Computed values

r²SCAN run on InRhCoNb (F-43m, cubic) finished: real part of the dielectric function at 633 nm = 23, imaginary permittivity ε″ at 633 nm = 31
r²SCAN run on AgCu6Pt (P4/mmm, tetragonal) finished: ε2 at 0.5 eV excluding the intraband (Drude) term = 70, ε2 at 0.75 eV excluding the intraband (Drude) term = 81, ε2 at 1 eV excluding the intraband (Drude) term = 41, ε2 at 1.25 eV excluding the intraband (Drude) term = 24, ε2 at 1.5 eV excluding the intraband (Drude) term = 18, ε2 at 2 eV excluding the intraband (Drude) term = 13
r²SCAN+U run on PuInCaCl6 (P-31c, trigonal) finished: unsigned on-site spin magnetic moment (Pu, w/ SOC) = 4.56 Bohr magnetons, total spin moment (SOC included) = 4.86 μB per formula unit
r²SCAN run on ZrTi2Pd4As4 (Pm) finished: Zr-4d N(EF) per eV per Zr atom = 0.29, Ti-3d N(EF) per eV per Ti atom = 0.45, Pd-4d N(EF) per eV per Pd atom = 0.085, As-4s N(EF) per eV per As atom = 0.004, As-4p N(EF) per eV per As atom = 0.070
r²SCAN run on Pd4ZrMg3 (P4/mmm, tetragonal) (remark: elastically unstable) finished: elastic constant C11 = 92.9 GPa, elastic constant C12 = 116 GPa, elastic constant C13 = 100 GPa, elastic constant C33 = 146 GPa, elastic constant C44 = 58.6 GPa, elastic constant C66 = 55.4 GPa
r²SCAN run on AuAgHf2 (P4mm, tetragonal) finished: Vzz(Ag) = -4.68 ×10²¹ V/m², quadrupole asymmetry parameter for silver = 0.00
r²SCAN run on NaHS3 (P21, monoclinic) finished: shortest H–S bond length = 1.41 Å, shortest S–S distance = 2.07 Å, shortest Na–S bond length = 2.84 Å
r²SCAN+rVV10 run on C24H26N6O4 (P-1, triclinic) finished: electron effective mass = 7.80 m₀
r²SCAN shifted to the HSE06 gap run on PdAgKF6 (P312, trigonal) finished: refractive index perpendicular to the c axis at 589 nm = 1.89, RI at 589 nm (along c) = 1.60
r²SCAN+U run on CoSrLi2O4 (I-42m, tetragonal) finished: μ_0M_s = 0.62 T
r²SCAN run on In6PtRhBa2 (Immm, orthorhombic) finished: mean Bader charge on barium atoms = 1.12 e, mean Bader charge on rhodium atoms = -0.98 e, mean Bader charge on platinum atoms = -1.35 e, mean Bader charge on indium atoms = 0.01 e
r²SCAN+rVV10 run on Zn2P2Se6 (C2/m, monoclinic) finished: effective mass of electrons at an angle of 2° to the normal of the ab plane = 0.60 m₀, conduction-band effective mass normal to that direction = 0.16 m₀
r²SCAN run on Ag2GeF6 (P21/c, monoclinic) finished: crystal density = 5.57 g cm⁻³
r²SCAN run on Ir6Rh5Ni (Immm, orthorhombic) finished: mean atoms-in-molecules (AIM) basin volume for Ni = 9.8 Å³, mean atoms-in-molecules (AIM) basin volume for Rh = 13.0 Å³, mean atoms-in-molecules (AIM) basin volume for Ir = 15.0 Å³
r²SCAN+rVV10 run on C15H16INO3 (P21, monoclinic) finished: shortest C–H bond length = 1.08 Å, shortest C–O bond length = 1.20 Å, shortest C–C distance = 1.39 Å, shortest C–N bond length = 1.40 Å, shortest C–I bond length = 2.12 Å
r²SCAN run on GaRhNiV (F-43m, cubic) finished: E_form = -0.42 eV/atom